DFT results

crystal & symmetry & system & functional & result \\
\hline
O6 Sr2 Ti1 Zr1 & I4/m & - & DFT (r2SCAN) & ΔH$_f$ -3.6 eV per atom \\
Ag1 Al3 & Cmmm & substitutional palladium impurity at the silver site, substituted fraction x = 1/8 & r2SCAN+rVV10 & DOS near E$_F$ (about ±0.4 eV) 0.351 states/eV per atom \\